DFT results

HgZnC4N4S4 in P1, neutral N vacancy, 28-atom cell | GW (G0W0@r2SCAN) (remark: doubtful) | theoretical widest gap near the Fermi level 2.026 eV
Y8Ge3PS4 in R-3m, neutral Ge interstitial, 32-atom cell, from the pure elements | LDA (remark: doubtful: it includes the strain energy of another functional's geometry) | formation energy 1.41 eV
Sr$_2$MnCu$_3$As$_4$ in P$\bar{4}$m2, tetragonal, copper-site gold (5-fold site), 6.67% Au | r2SCAN (remark: not the ground state; doubtful) | density of states within about 0.4 eV of the Fermi level 0.230 states/eV per atom
GaAl$_4$P$_2$As$_3$ in Cm, monoclinic | HSE06 | theoretical widest gap near the Fermi level 2.132 eV | theoretical gap between filled and empty levels 2.132 eV
(110)-oriented LaYAgAl surface in P4mm, tetragonal, 5.0 Å film | rev-vdW-DF2 (remark: doubtful: it includes the strain energy of another functional's geometry) | surface energy 1.09 J/m2
Zr2BiO2 in I4/mmm | r2SCAN | lattice constant a 3.763 Å | lattice constant c 11.51 Å | density 8.630 g/cm³ | mean distance to the nearest neighbour 2.391 Å | shortest distance between two atoms 2.192 Å
NbRhNi$_4$ in F$\bar{4}$3m, cubic, niobium-site hafnium, 1 in 4 | PBEsol | substitution energy -0.83 eV
In5Ga3Te4Se4 in Cm, sheet, 2 layers | LDA | mean electron effective mass 0.28 m_e
(100)-oriented MgZrRh surface in Pnma, orthorhombic, 11.1 Å film | r2SCAN | density of states within about 0.2 eV of the Fermi level 0.590 states/eV per atom
(110)-oriented V$_3$W$_2$Al surface in P4/mmm, tetragonal, 8.8 Å film | r2SCAN | surface energy 2.74 J/m2
(100)-oriented V$_6$Mo surface in C2/m, monoclinic, 13.3 Å film | LDA | work function 4.32 eV
(110)-oriented CaYS$_2$ surface in P4/mmm, tetragonal, 8.3 Å film | r2SCAN | density of states within about 0.2 eV of the Fermi level 0.272 states/eV per atom